First-principles data

Ag<sub>2</sub>InGaF<sub>6</sub> (#12)
functional: GGA-PBEsol
volume: 14 Å³/atom

V<sub>6</sub>AlGe (#38)
functional: HSE
calculated bandgap energy: 0.0 eV

WInO<sub>4</sub> (#14), uniaxial strain ε = -2.4% along [100]
functional: rev-vdW-DF2
D(E) averaged from about 0.4 eV below to about 0.4 eV above E<sub>F</sub>: 0.404 states/eV per atom

Mn<sub>2</sub>CoPt<sub>9</sub> (#164)
functional: r²SCAN
remark: not the ground state
magnetic moment per atom: 1.0 μ_B/atom